DFT results

L12 TaRh₃, under uniaxial strain of -1.2% in the [110] direction / PET-OMAD-S (machine-learned potential) / lowest zone-centre optic mode frequency (negative when imaginary): 132.4 cm-1
Al2 Ga1 N3 (I4/mmm), -1.6% equibiaxial strain in (001) / PBEsol / cell volume per atom: 9 A^3/atom
La1 Ni1 Pt1 Sn1 (R3m) / PET-OMat-S (machine-learned potential) / Hill-averaged shear modulus GH: 29.73 GPa / aggregate Young's modulus Y (VRH): 79.83 GPa / elastic constant C11: 145.2 GPa / elastic constant C12: 77.68 GPa / elastic constant C13: 54.42 GPa / elastic constant C33: 111.6 GPa
La2YScO6 (P1) / SevenNet-0 (machine-learned potential) / formation energy: -3.5 eV/atom
Au1 La2 Li1 O2 Te2 (P4̄m2) / r2SCAN+D3(BJ) / static dielectric constant: 19
BaMgPH (P63mc), -3% biaxial strain in the (0001) plane / PBEsol+D3(BJ)+SOC / elastic strain energy: 14.04 meV atom⁻¹ / avg. in-plane stress (+ = tension): -3.612 GPa
LiGaTe2 (P-4m2) / PBEsol / lowest zone-centre optic mode frequency (negative when imaginary): 48.76 cm-1 / orientation-averaged phonon thermal conductivity at room temperature: 7.716 W/mK / in-plane (⊥ c) lattice thermal conductivity at room temperature: 9.861 W/mK / lattice contribution to the c-axis thermal conductivity at room temperature: 3.426 W/mK / average lattice thermal conductivity of the isotopically pure crystal at room temperature: 7.980 W/mK
Al3 Ir4 Ti1 (I4/mmm) / PET-OMat-S (machine-learned potential) / elastic constant C44: 109.0 GPa / ν_VRH: 0.295 / polycrystalline P-wave velocity: 5.286 km s⁻¹ / isotropic aggregate VS: 2.852 km s⁻¹ / Debye characteristic temperature from elastic data: 391.8 K